When Si_C–Si_C in 4H-SiC (4H structure, net charge +2, Cs-symmetric geometry) is calculated with RPBE at r2SCAN's lattice, the mean Si–Si distance (defect Si to 3 neighbours) is 2.188 Å.